First-principles data

metathesis reaction SiH2Br2 + BH3 → SiH3Br + BH2Br in the gas phase by CCSD(T)//ωB97X-D3(BJ) (remark: not checked against measurements; its basis overbinds saddles with such heavy atoms, so the barrier is probably too low) -> enthalpy of activation at 298 K (singlet pathway, from separated reactants) 47.7 kJ/mol
gas-phase abstraction ScCp2Cl + SiCl3 → ScCp2 + SiCl4 by ωB97M-V//ωB97X-D3(BJ) (remark: this method missed its lab check on activation energies; the saddle lies below the separated products) -> 298 K activation enthalpy for the doublet channel measured from the separated-reactant asymptote -53.2 kJ/mol
gas-phase proton-transfer reaction Pt(CH3)(NH2)(CO)2 + NH3 → Pt(NH2)2(CO)2 + CH4 by r2SCAN-D4//ωB97X-D3(BJ) (remark: the same calculation in ωB97M-V missed its lab check on activation energies) -> enthalpy of activation at 298 K (singlet pathway, from separated reactants) 185.5 kJ/mol